First-principles data

Compound & System & Method & Remark & Intrinsic coercive field from the maximum slope of the switching path, forward [MV/cm] & Intrinsic switching field from the maximum slope of the energy path, backward [MV/cm] \\
\hline
ZrO$_2$ (polar orthorhombic Pca2₁) doped with Al on 6.25% of the cation sublattice and charge-balanced by vacancies on 1.56% of O sites & (001) thin film, in-plane biaxial strain -2%, one Zr$_{30}$Al$_2$O$_{63}$ quasirandom supercell, homogeneous ferroelectric switching along the Pbcm path in which O²⁻ penetrates the cation planes & PBEsol & the same calculation in r2SCAN+rVV10 missed its lab check; real films switch at far lower fields & 15.2 & 11.9 \\